Computed values

RPBE//rev-vdW-DF2 run on reaction Ru(Me-amd)2(CO)2* → Ru(CH3NC(CH3)NCH2)(Me-amd)(CO)2* + H* on Ru(10-15) precovered with 5.9 NH per nm², 1.69 nm² cell, Me-amd: N,N'-dimethylacetamidinate (remark: the layer rearranges into a higher form than its reference, and a lower one may exist; the search may have missed a lower arrangement of the layer) finished: apparent activation barrier, referenced to the gas-phase reactant = 1.96 eV, ΔΔE_TS (covered − clean, each vs. gas phase) = 2.92 eV
RPBE//r²SCAN+rVV10 run on α-quartz SiO2(10-10) with 7.6 vicinal silanols per nm², after adsorbing 1.5 HF per nm², reaction HF(g) → HF(surface, split or whole), 1.31 nm² cell (remark: not checked against measurements) finished: mean reaction energy between zero coverage and this coverage = -0.40 eV, average ΔE of reaction over the coverage range from 0.8 per nm² to the present coverage = -0.33 eV
harmonic transition-state theory on RPBE//rev-vdW-DF2 run on AlH(CH3)2* dissociation to AlH(CH3)* and CH3* on the Al-terminated Al3Ti(110) surface at a precoverage of 10.0 Cl nm⁻², 1.4 nm² cell (remark: the layer has a lower arrangement that the search missed; the surface itself rearranges; may include a further rebuilding of the surface; any barrier to entering the layer is left out; only an estimate, as no saddle converged) finished: log10 of the reactive sticking coefficient at 300 °C, neglecting site blocking by the layer = -16.4
transition-state theory on PBEsol run on stepped Rh(100) surface with a single Zn adatom at a close-packed step (remark: the same calculation in r2SCAN+rVV10 missed its lab check on barriers) finished: hopping rate per path for step descent at 25 °C = 0.0079 s⁻¹, hopping rate per path for step descent at 100 °C = 7.4 s⁻¹, hopping rate per path for step descent at 250 °C = 18000 s⁻¹, hopping rate per path for step descent at 400 °C = 1.3e+06 s⁻¹
r²SCAN run on GaN in the flat-layer P6_3/mmc-type hexagonal structure (planarity imposed), with Sr on 12.5% and Hf on 12.5% of cation sites, stress-free, one quasi-random Ga36Sr6Hf6N48 cell (remark: not checked against measurements) finished: lattice constant a = 3.477 Å, lattice constant c = 4.816 Å
LAK ΔSCF on r²SCAN geometries run on gallium zinc oxide (amorphous, 1 Ga per 1 Zn), Ga atom (with a share of the trapped electrons; neighbours O at 1.85, 1.99 and 2.05 Å; nearest metal Zn at 2.36 Å; 2.46 Å from the defect) at interstitial H (charge -1; as a hydroxyl; nearest metals Ga at 2.5 Å, Ga at 2.6 Å, Zn at 2.6 Å, Zn at 2.9 Å and Zn at 3.4 Å) (remark: not checked against measurements; a learned potential made the glass; metals trap two of the electrons; includes a lasting rearrangement of the glass; without the cell's charged background, about 0.2 eV higher per unit of positive charge) finished: Ga 2p core-level binding energy shift relative to the Ga average in the defect-free film = -0.70 eV
r²SCAN-D4/SMD//B3LYP-D4 run on water attack on the Si-O bond of Si(OH)F2-OH, assisted by H3PO4, in aqueous solution, 3 further explicit waters, etchant at 1 mol/L, associative path (remark: this method missed its lab check; a structure keeps a stray imaginary mode) finished: Gibbs free energy of the reactant complex relative to the separated reactants at 25 °C = 1.9 kJ/mol, ΔG(IM2) relative to isolated reactants (adduct, T = 25 °C) = 28.6 kJ/mol
HSE run on H_i defect in amorphous In-Ga-Mg oxide, cation ratio In:Ga:Mg = 1:1:1 (remark: a learned potential made the glass; not checked against measurements) finished: std. dev. over sites of the lowest single-hop barrier for the proton to move to another O, charge +1 = 0.30 eV
r²SCAN+rVV10 run on LiF (100), ligand transfer F* + SiH2Cl2 → Cl* + SiH2FCl, which hands Cl to a top Li atom (originally bonded to 5 F), 1.18 nm² cell (remark: the saddle may be that of another motion) finished: r(Cl-Li) at the TS, bond formed = 2.32 Å, r(Si-F) at the TS, bond formed = 1.65 Å, r(Si-Cl) at the TS, bond broken = 2.49 Å, r(F-Li) at the TS, bond broken = 3.62 Å, lower bound on the magnitude of the transition-state imaginary frequency = 67 cm-1
B3LYP-D4/C-PCM run on second transition state in the aqueous cleavage of the Ga-N bond of Ga(OH)F(H2O)-NHGa(OH)2(H2O) (a cluster model of GaN) by H2O2 (keeping its O-O bond), 3 further explicit waters, etchant at 1 mol/L, a path on which the metal first binds the new group; at this point: Ga-N breaks finished: length of the Ga–N bond to the leaving group = 3.050 Å, absolute value of the imaginary frequency = 112 cm-1
r²SCAN+rVV10 run on Zn2SiO4 (amorphous), reaction Zn-O + H2 → Zn-H + H-O of one molecule with one Zn-O bond, at one 2.01 Å bond picked for a low product, with the attacked Zn bonded to 5 O, and the leaving O to 1 Si and 2 Zn at angles of 95° and 140° to the bond, with the molecule beside it, before it reacts (remark: a learned potential made the glass) finished: Zn(attacked)–O(leaving) distance = 2.02 Å, Zn···H separation of the attacked centre and the guest molecule's attacking atom = 2.78 Å, distance between the attacking H of the molecule and the transferred H = 0.76 Å, separation between the departing oxygen and the hydrogen being transferred = 3.26 Å
HISS run on O vacancy with added N near the interface of nitrided SiO2 on the polar faces of 4H-SiC, 0.9 Å into the amorphous SiO2 from interface 1, the Si face, (0001), of 4H-SiC against nitrided SiO2 (remark: one site in one model; the same calculation in HSE06 missed its lab check) finished: defect level (0/-1) above EV of 4H-SiC = 1.78 eV
DD-PBE0 on HSE06 geometries run on o-hafnium dioxide (Pca21), F_O–Sc_Hf complex, charge -1, spin 1/2, on the O site with 3 Hf at a mean 2.10 Å, about C1 symmetry (remark: this charge is never the stable one; the electron may be partly the host's own) finished: integrated spin density summed over all F sites = 0.08 electrons, integrated spin density summed over all Hf sites = 0.61 electrons, integrated spin density summed over all O sites = 0.31 electrons, integrated spin density summed over all Sc sites = 0.01 electrons
r²SCAN+rVV10 run on polar orthorhombic ZrO2 with Sn substituting for 6.25% of the cations, (001) film at -2% biaxial strain, one quasi-random Zr30Sn2O64 cell finished: mean Born charge of tin = 4.63 e, mean Born charge of zirconium = 5.37 e, mean Born charge of oxygen = -2.66 e
rev-vdW-DF2//r²SCAN+rVV10 run on bulk solid MnCl2 (R-3m), etch reaction MnCl2(s) + CH3COOH(g) → MnCl(CH3COO)(g) + HCl(g) (remark: only r2SCAN+rVV10 has a lab check's verdict) finished: ΔE_overall per atom removed = 2.09 eV
transition-state theory with Eckart tunneling on PW6B95-D3(BJ)//ωB97X-D3(BJ) run on the gas-phase oxidative addition Mo(CH2CHCHCH2)2 + Si2H6 → Mo(CH2CHCHCH2)2(SiH3)2 (remark: the same calculation in ωB97M-V missed its lab check on rates; needs a change of spin, so may be far slower; may be far slower at low pressure; a path in another spin may be far faster) finished: log10 k (k in cm³ molecule⁻¹ s⁻¹, 100 °C, triplet path, high-pressure limit) = -16.8, log10 k (k in cm³ molecule⁻¹ s⁻¹, 200 °C, triplet path, high-pressure limit) = -16.5, log10 k (k in cm³ molecule⁻¹ s⁻¹, 300 °C, triplet path, high-pressure limit) = -16.2, log10 k (k in cm³ molecule⁻¹ s⁻¹, 400 °C, triplet path, high-pressure limit) = -15.9
CCSD(T)//ωB97X-D3(BJ) run on SiBr3⁻ + SiBr3 channel of DEA to gaseous Si2Br6, parent molecule: hexabromodisilane (remark: not checked against measurements) finished: 0 K thermochemical limit for the reaction = 0.09 eV
rev-vdW-DF2 run on substitutional Nb impurity at a lattice site 1.2 Å beneath the (110) surface of Cu finished: vertical offset of Nb above the highest atoms of the clean substrate = -1.03 Å, off-center displacement of Nb = 0.13 Å, Nb–Cu nearest-neighbour distance = 2.58 Å, Nb Bader charge = 0.96 e, greatest distance moved by a host atom = 0.18 Å
r²SCAN run on IrAl (Pm-3m), He bound to the Al vacancy (remark: not checked against measurements; the real crystal is probably full of vacancies, unlike this ideal one) finished: log₁₀(N_vac/N_host) for a trapped He fraction of 0.5 at T = 100 °C = -57.6, log₁₀(N_vac/N_host) for a trapped He fraction of 0.5 at T = 400 °C = -31.8, log₁₀(N_vac/N_host) for a trapped He fraction of 0.5 at T = 800 °C = -19.8
LDA + Kubo-Greenwood on PBEsol geometries run on dihafnium silicide (I4/mcm), chemical (antisite) disorder, long-range order parameter 0.74, where 1 is ordered and 0 random, atoms at rest, averaged over directions (remark: not checked against measurements) finished: residual electrical resistivity = 180 uOhm cm
G₀W₀@r²SCAN + r²SCAN+rVV10 relaxation energies run on arsenic(III) selenide (C2/m), Pd_i (remark: a lower state may be missing; less sure for a partly filled d or f shell; a charge may not be stable; not converged with the cell's size; not checked against measurements) finished: (2+/0) defect level above the top of the valence band = 0.23 eV
PBEsol on r²SCAN geometries run on nickel interstitial in amorphous Si4O5N2, charge 0, mean over cells (remark: not checked against measurements; a learned potential made the glass; a saddle is unconfirmed) finished: energy barrier to migrate 10 Å from the most stable site = 2.36 eV
transition-state theory on PBEsol with r²SCAN+rVV10's prefactor run on isolated Co adatom on Mo(110) with 25% Pb in the top layer (remark: not checked against measurements; the adatom is metastable, as it's lower once it enters or rearranges the surface; the added element's arrangement is assumed) finished: k_hop per path along the easiest direction (T = 25 °C) = 5.4e-08 s⁻¹, k_hop per path along the easiest direction (T = 100 °C) = 0.00053 s⁻¹, k_hop per path along the easiest direction (T = 250 °C) = 19 s⁻¹, k_hop per path along the easiest direction (T = 400 °C) = 6200 s⁻¹
ωB97M-V//ωB97X-D3(BJ) run on exchange reaction In(C2H5)(CH3)2(g) + Zn(C2H5)2(g) → In(C2H5)2(CH3)(g) + Zn(C2H5)(CH3)(g) (remark: not checked against measurements) finished: enthalpy change from reactants to products at 298 K = -5.0 kJ/mol, reaction Gibbs energy ΔrG at 100 °C and 1 bar = -2.0 kJ/mol, reaction Gibbs energy ΔrG at 200 °C and 1 bar = -1.2 kJ/mol, reaction Gibbs energy ΔrG at 300 °C and 1 bar = -0.4 kJ/mol, reaction Gibbs energy ΔrG at 400 °C and 1 bar = 0.3 kJ/mol
LDA on r²SCAN+rVV10 geometries run on ferroelectric Pca2_1 ZrO2(001) film sandwiched between W-terminated WN(0001) electrodes under short-circuit conditions, 8 cation planes thick, NiAs-type WN strained to fit the film, abrupt single-domain model, polarization counted from cubic fluorite (remark: not checked against measurements; the electrode is strained by up to 6.8%) finished: internal electric field along the film normal (positive along the polarization) = 1.1 MV/cm
harmonic transition-state theory on rev-vdW-DF2 run on cyclo[C(CH2)CHCHCHCH]_ads → cyclo[C(CH)CHCHCHCH]_ads + H_ads at the iridium (100) surface (remark: this method missed its lab check on barriers) finished: log10(kf/s⁻¹) at 200 °C = 6.2, log10(kf/s⁻¹) at 300 °C = 7.4, log10(kf/s⁻¹) at 400 °C = 8.2, log10 of the reverse rate coefficient in s⁻¹ per surface site at 300 °C, for unit coverages of the reacting species = 7.0, log10 of the reactive uptake coefficient per gas-surface collision at T = 300 °C = 0.0
r²SCAN run on amorphous In-Ga oxide (In:Ga = 3:1), O atom (bonded to 3 In; 1.49 Å from the defect) at interstitial H (charge +1; as a hydroxyl; nearest metals In at 2.4 Å, In at 2.4 Å, In at 2.8 Å, In at 2.9 Å and In at 2.9 Å) (remark: not checked against measurements; a learned potential made the glass; without the cell's charged background, about 0.2 eV higher per unit of positive charge; with the core hole its sign may differ) finished: O 1s binding energy shift in the initial-state approximation, relative to the O mean in the pristine film = 0.16 eV, initial-state O 1s core-level binding energy shift relative to the same atom in the defect-free structure = 0.57 eV
PBE0-D3(BJ)/SMD//B3LYP-D4 run on Si nitride Si-N bond cleavage by H2F3⁻ (Si(NHSiH3)2(NH2)-NH2 cluster, aqueous phase), 3 further explicit waters, etchant at 1 mol/L, associative path (remark: this method missed its lab check; the change with temperature is unreliable; another path, with a much lower barrier, may be taken instead; a deeper minimum may come first, from which it would be higher; ωB97M-V's Si-N barriers are far below those from measured etch rates) finished: log10 of the Eyring rate constant per bond (s⁻¹) at 80 °C and 1 M etchant = 8.8
r²SCAN+rVV10//rev-vdW-DF2 run on the reaction Sc(MeCp)* + H* → Sc* + MeCpH* on Sc/Si-terminated ScSi(010) (axes c < a < b), MeCpH: 1-methylcyclopentadiene (remark: this method puts whole depositions too far uphill) finished: ΔrE for separately adsorbed species = 2.02 eV
BEEF-vdW on rev-vdW-DF2 geometries run on clean β-Ga2O3 (010) surface, ordered monolayer of the carboxylic acid C13H26O2 (R-COOH → RCOO* + H*, R = dodecyl, H* on a surface anion) (remark: not checked against measurements; the uncoated surface has a lower, rebuilt form; a small difference, which magnifies errors) finished: differential reaction energy per molecule from 1.46 to 2.91 molecules/nm² (negative = favorable) = -2.6 eV, differential reaction energy per molecule from 2.91 to 4.37 molecules/nm² (negative = favorable) = -2.5 eV
r²SCAN run on zinc-blende gallium(III) phosphide (F-43m), Sc_Ga, charge 0, atom: Ga with 4 P at 2.36 Å, 5.4 Å from the defect finished: net Bader charge on Ga in the ground state = 0.80 e, Bader charge difference Δq of Ga (defective minus pristine crystal) = 0.00 e
HSE run on cubic Y2O3 (Ia-3), Al on Y's site next to Al on Y's site, in its lowest form at each charge (remark: the supercell may bias an open shell's anisotropy; unreliable, as a carrier is only weakly bound; it may have changed its form; not checked against measurements) finished: ΔE^f (q = -1, EF = Ev, hydrostatic, ΔV/V0 = -1.5%) = -320 meV, strain-induced change in formation energy of the defect in charge state -1 with the Fermi level at the valence band maximum, most favourable orientation, (001) biaxial strain of -2% = -655 meV, strain-induced shift in formation energy for the lowest-energy defect orientation, uniaxial stress along [110], -1% strain, q = -1, EF = E_VBM = -178 meV